Calculated properties

clean MgO(100) slab, top Mg atom (originally bonded to 5 O) carrying 2 CH3COO (the surface has 2 H on its O atoms), 1.41 nm² cell / r2SCAN+rVV10 (remark: a state may be metastable) / Bader charge of the Mg atom: 1.75 e / net Bader charge of all ligands: -1.78 e / outward atomic displacement of Mg: 1.07 Å / bond length from the Mg atom to its nearest bonded surface atom: 1.98 Å / number of bonds still linking the Mg atom to the surface: 2
MgCl2(10-14), top Mg atom (originally bonded to 5 Cl) carrying 1 C2H5 (the surface has 1 Cl fewer), 1.56 nm² cell / r2SCAN+rVV10 / Bader charge of the Mg atom: 1.73 e / net Bader charge of all ligands: -0.82 e / outward atomic displacement of Mg: -0.02 Å / bond length from the Mg atom to its nearest bonded surface atom: 2.42 Å / number of bonds still linking the Mg atom to the surface: 4
ferroelectric orthorhombic ZrO2, Mg in an interstitial position (Mg_i) / r²SCAN (remark: this charge state isn't settled) / magnesium Bader net charge at a total defect charge of -2: 1.72 e
monoclinic As2Se3 in P21/c, Mg on As's site, on the 4e site with 3 Se neighbours at a mean 2.42 Å / r2SCAN+rVV10 / magnesium Bader net charge at a total defect charge of +3: 1.65 e / magnesium Bader net charge at a total defect charge of +1: 1.66 e / magnesium Bader net charge at a total defect charge of -1: 1.64 e